Simulation summary

Formula; Symmetry; Functional; Result
C3H10CaCl2N2O4; P-1; r²SCAN+rVV10 shifted to the HSE06 gap; "refractive index at 589 nm in a direction 39° from the b axis 1.53; RI at 589 nm (vibration direction 35° from a) 1.63; refractive index (589 nm, 7° from c) 1.68"
C11H15NO2; No. 4; r²SCAN+rVV10 shifted to the HSE06 gap; "nb(589 nm) 1.67; RI at 589 nm (vibration direction 39° from a) 1.72; refractive index (589 nm, 30° from c) 1.87"
Zn2GeSiN4; No. 4; r²SCAN shifted to the HSE06 gap; "RI at 589 nm (vibration direction 29° from a) 2.20; refractive index (589 nm, 29° from c) 2.21; nb(589 nm) 2.22"
LiScI4; No. 12; r²SCAN+rVV10 shifted to the HSE06 gap; "refractive index (589 nm, 59° from c) 2.23; nb(589 nm) 2.32; RI at 589 nm (vibration direction 31° from a) 2.40"
Tl2MnTe2; No. 72; r²SCAN+rVV10 shifted to the HSE06 gap; "RI at 589 nm (along a) 4.08; nb(589 nm) 4.69; refractive index along the c axis at 589 nm 4.26"
C32H34B2N4O4; No. 2; r²SCAN+rVV10 shifted to the HSE06 gap; "refractive index (589 nm, 16° from c) 1.51; RI at 589 nm (vibration direction 37° from a) 2.00; RI at 589 nm (vibration direction 53° from a) 2.51"
LaAgSe2; P212121; r²SCAN+rVV10 shifted to the HSE06 gap; "RI at 589 nm (along a) 2.90; nb(589 nm) 2.96; refractive index along the c axis at 589 nm 3.05"
Rb3AuTe2; No. 167; r²SCAN+rVV10 shifted to the HSE06 gap; "ordinary refractive index at 589 nm 1.98; refractive index along the c axis at 589 nm 2.52"